Simulation summary

compound & space group & system & functional & remark & result \\
\hline
Sn3Ge5 & P-4m2 & +1.5% biaxial strain in the (110) plane & GFN1-xTB (tight binding) & - & volume 27.5 Å³ per atom \\
MoN$_{3}$Sc & #40 & +4.5% biaxial strain in the (100) plane & HSE06 & without LO-TO splitting & highest zone-center phonon 937 cm⁻¹ \\
HfCuGa5 & P4/mmm & - & PET-OMat-S (machine-learned potential) & without LO-TO splitting & highest zone-center phonon 218 cm⁻¹ \\
Si & #65 & - & LDA & - & density of states within about 0.4 eV of the Fermi level 0.357 states/eV per atom; highest zone-centre vibration of the computed cell 352.7 cm⁻¹ \\
CsKRb$_{2}$S$_{2}$ & #115 & +3.6% uniaxial strain along [100] & HSE06 & - & theoretical band gap 2.83 eV \\
TiW$_{3}$ & #223 & - & OFR2 & - & volume 15.9 Å³ per atom \\
Ag$_{2}$BaGeSSe$_{3}$ & #1 & +2% uniaxial strain along [100], other dimensions held & evGW0@r2SCAN & - & theoretical band gap 1.40 eV \\
Ga$_{3}$PtSc$_{3}$Si$_{2}$ & #189 & - & PBEsol & - & formation energy -0.84 eV per atom \\